Compound  Space group  System  Functional  Remark  ¹⁸⁹Os HFC constant a_iso [MHz]
monoclinic ZrO2  P21/c  Os on Zr's site, charge -1, spin 1/2, about C1 symmetry, nucleus: Os with 6 O at 2.01 to 2.21 Å, part of the defect and with the most spin  HSE06  transition-metal guests' couplings missed their lab check; much of the isotropic part may be the PAW potential's error; the PAW potential made test molecules' isotropic parts too large; the orbital term is left out, and may be large; the isotropic part lacks core polarization; in a test radical the isotropic part was over 25% off the all-electron value  -242
diamond (carbon)  -  substitutional Os impurity (Os_C), charge -1, spin 1/2, about C3v symmetry, nucleus: Os with 12 C at 1.82 to 2.59 Å, part of the defect and with the most spin  HSE06  transition-metal guests' couplings missed their lab check; much of the isotropic part may be the PAW potential's error; the PAW potential made test molecules' isotropic parts too large; the orbital term is left out, and may be large; the isotropic part lacks core polarization; in a test radical the isotropic part was over 25% off the all-electron value  5.48
cubic indium oxide  -  Os substituting for In (Os_In), charge +3, spin 1, on the In site with 6 O at a mean 2.19 Å, about C2 symmetry, nucleus: Os with 6 O at 1.85 to 2.08 Å, part of the defect and with the most spin  HSE06  transition-metal guests' couplings missed their lab check; much of the isotropic part may be the PAW potential's error; the PAW potential made test molecules' isotropic parts too large; the orbital term is left out, and may be large; the isotropic part lacks core polarization; in a test radical the isotropic part was over 25% off the all-electron value  -294